## Fe2Co3Ni (#99)
DFT (r2SCAN) results
minimum optical phonon frequency ω_min at the Γ point (imaginary modes negative): 96.15 cm⁻¹

## Hg3STe2 (#44)
DFT (r2SCAN) results
mean atomic volume: 32.1 Å³ per atom

## Zn3Se2Te (#44), +1.5% biaxial strain in the (001) plane
DFT (PBEsol) results
remark: without LO-TO splitting
highest phonon wavenumber at q = 0 (without LO–TO splitting): 214 cm⁻¹

## AlB2P3 (#156), at 4 GPa
PET-OMAD-S (machine-learned potential) results
mean atomic volume: 13.7 Å³ per atom

## PdB (#63)
HISS results
calculated energy gap: 0.00 eV

## Ni5Pb (R32), on the lattice of Pd5Pb
DFT (r2SCAN) results
net magnetic moment μ: 0.53 Bohr magnetons per atom

## Sr2MgZnN (#123)
DFT (PBEsol) results
remark: without LO-TO splitting
highest phonon wavenumber at q = 0 (without LO–TO splitting): 551 cm⁻¹

## Ti2Mo (#139)
DFT-LDA results
ΔEf: -0.08 eV per atom